| formula | symmetry | functional | result |
|---|---|---|---|
| monoclinic CaAl₂S₃ | C2/m, monoclinic | r2SCAN | B0 45 GPa |
| NbS2 | C2/m | r2SCAN | transport spin polarisation Pt (negative for minority spin) 0.00 %; lowest plasma frequency ωp along any direction 1.43 eV; maximum directional plasma frequency ωp,max 3.78 eV; resistivity × mean free path (ρλ) 28.6 10⁻¹⁶ Ω m²; ρλ figure of merit along the optimum axis 14.8 10⁻¹⁶ Ω m²; ρλ along the worst axis 69.6 10⁻¹⁶ Ω m² |
| NbW3 | Fm-3m | r2SCAN | density 16.40 g/cm^3; formation energy ΔEcp relative to the most competing phases -7 meV atom⁻¹; crystal binding energy relative to isolated atoms 7.65 eV per atom; total density of states (TDOS) at EF 0.42 per eV per atom |
| trigonal LiBaAsSe₃ | P-3, trigonal | r²SCAN+D3 | net magnetization 0.00 μB per atom |
| orthorhombic CrV₂O₄ | Imma, orthorhombic | r²SCAN+U | density 4.84 g/cm^3; formation energy ΔEcp relative to the most competing phases 32 meV atom⁻¹ |
| FeNi7 | Fm-3m | r2SCAN | shear elastic modulus 105 GPa; Young's modulus 271 GPa |
| 1T-LiVS₂ | - | r2SCAN | shear elastic modulus 45 GPa; Young's modulus 109 GPa |
| tetragonal LiBeAs | P4/nmm, tetragonal | HSE06 | calculated electronic band gap 1.58 eV |